Computed values

crystal & case & functional & remark & result \\
\hline
adsorption system SiHOC(CH3)(CHC(CH3)(O)) on molybdenum (111) & - & rev-vdW-DF2 & this method missed its lab check & E_form using CH4, H2O, SiH4 and H2 gases as references 0.79 eV \\
CH2CHCH2 adsorbed on Co/Si-terminated CoSi(100) precovered with 12.8 Si per nm² & 1.17 nm² cell & RPBE//rev-vdW-DF2 & the same calculation in rev-vdW-DF2 missed its lab check on clean surfaces; the surface itself rearranges & ΔE_form (ref. CH4(g) and H2(g)) 3.01 eV; shift in adsorption energy vs. the clean surface (positive if weaker) 0.12 eV \\
single Si vacancy in the near-interface region of Si3N4 on (001)-oriented Si & 3.8 Å into the Si from interface 2, at a site bonded to 4 Si, Fermi level at the VBM of Si, against Si & HISS & one site in one model; includes a wider rearrangement of the stack; not checked against measurements & defect formation energy E_f for q = 0 3.56 eV; defect formation energy E_f for q = -1 4.49 eV; defect formation energy E_f for q = -2 6.10 eV \\
CH* on NiSi(010) (Ni/Si termination, cell with b < a < c) & - & rev-vdW-DF2 & this method missed its lab check & ΔE_form (ref. CH4(g) and H2(g)) 0.88 eV \\
Rh(111) with adsorbed CH3CNC & - & rev-vdW-DF2 & this method missed its lab check & energy of formation from CH4(g), NH3(g) and H2(g) 3.75 eV \\
SiI adsorbed on Ru/Si-terminated CsCl-type RuSi(110) & - & r²SCAN+rVV10//rev-vdW-DF2 & the same calculation in rev-vdW-DF2 missed its lab check & energy of formation from SiH4(g), HI(g) and H2(g) -1.63 eV \\
PF adsorbate on Si-terminated RhSi(011) with the MnP structure (lattice axes b < a < c) & - & optB88-vdW//rev-vdW-DF2 & the same calculation in rev-vdW-DF2 missed its lab check & energy of formation from HF(g), PH3(g) and H2(g) -1.33 eV \\
Hf(HN(CH3)2)(NH2)Cp adsorbed on Hf/N-terminated HfN(100) & - & rev-vdW-DF2 & this method missed its lab check; the program warned about an electronic state & formation energy (reference phases: Hf(s), CH4(g), NH3(g), H2(g)) 4.30 eV \\
NbH2Cp adsorbed on Si-terminated NbSi2(10-12) & - & optB88-vdW//rev-vdW-DF2 & the same calculation in rev-vdW-DF2 missed its lab check; the surface itself rearranges & formation energy E_f with respect to solid niobium and gaseous CH4 and H2 2.69 eV \\
interstitial chlorine in low-density amorphous InGaZnO4 (4.75 g/cm³) & at a site where it rests at charge -1 as a chloride ion, with Cl bonded to In at 2.47 Å, Zn at 2.80 Å, Fermi level at the conduction band minimum, against ½Cl2 & DD-PBE0 & a learned potential made the glass; not checked against measurements; one site in one model & E^f (q = -1) -2.59 eV \\
CH3C(C)CH2 adsorbed on Ir(111) & - & RPBE//rev-vdW-DF2 & the same calculation in rev-vdW-DF2 missed its lab check & ΔE_form (ref. CH4(g) and H2(g)) 4.11 eV \\
Si vacancy near the interface of coherently strained Si0.75Ge0.25 on a Si(001) substrate & 3.4 Å into the Si0.75Ge0.25 from interface 1, at a site bonded to 4 Si, Fermi level at the VBM of Si0.75Ge0.25, against Si & r²SCAN & one site in one model; a nearby site is lower; a lower state of another sort isn't counted; not checked against measurements & defect formation energy E_f for q = 0 3.71 eV; defect formation energy E_f for q = -1 4.12 eV \\
Ru(cyclo[C(CHCH3)CHCHCHCH]) adsorbed on Al-terminated RuAl(100) precovered with 7.4 Al per nm² & 1.07 nm² cell & RPBE//rev-vdW-DF2 & the same calculation in rev-vdW-DF2 missed its lab check on clean surfaces & formation energy E_f with respect to solid ruthenium and gaseous CH4 and H2 7.12 eV; shift in adsorption energy vs. the clean surface (positive if weaker) -1.08 eV \\
one absorbed water molecule (undissociated or split into a hydroxyl pair) in an amorphous oxide with cation ratio In:Ga:Zn = 5:1:3 & at a site beside a void where it rests at charge 0 as two hydroxyls, with O bonded to Zn at 2.06 Å, In at 2.23 Å, In at 2.24 Å, and O bonded to Zn at 2.08 Å, In at 2.15 Å, In at 2.51 Å, Fermi level at the conduction band minimum, against water vapour & HISS & a learned potential made the glass; not checked against measurements, and a related check on crystals missed; without dispersion; one site in one model & E^f (q = 0) -0.96 eV \\
Mo(HI)NI2 adsorbate on the mixed molybdenum/nitrogen termination of beta-Mo2N(001) & - & r²SCAN+rVV10//rev-vdW-DF2 & the same calculation in rev-vdW-DF2 missed its lab check; some starts fell apart, so it may be short-lived & formation energy (reference phases: Mo(s), HI(g), NH3(g), H2(g)) -4.44 eV \\
SiCl adsorbed on Si-terminated tetragonal MoSi2(112) precovered with 14.5 O per nm² & 1.24 nm² cell & RPBE//rev-vdW-DF2 & the same calculation in rev-vdW-DF2 missed its lab check on clean surfaces; the surface itself rearranges; the layer rearranges into a higher form than its reference, and a lower one may exist; the layer has a lower arrangement that the search missed; may include a further rebuilding of the surface & energy of formation from SiH4(g), HCl(g) and H2(g) 0.48 eV; shift in adsorption energy vs. the clean surface (positive if weaker) 1.09 eV \\